compound & theory & result \\
\hline
Pd substituting for one Rh atom in the first layer of the Rh(110) surface & rev-vdW-DF2 & height of Pd above the clean surface's top atoms 0.11 Å; displacement of Pd from the lattice site 0.11 Å; distance from Pd to the nearest Rh 2.69 Å; Bader charge of Pd -0.11 e; largest displacement of a host atom 0.03 Å \\
Ta(110) slab with a single Pd-for-Ta substitution at 4.6 Å depth & rev-vdW-DF2 & height of Pd above the clean surface's top atoms -4.60 Å; displacement of Pd from the lattice site 0.02 Å; distance from Pd to the nearest Ta 2.86 Å; Bader charge of Pd -1.19 e; largest displacement of a host atom 0.05 Å \\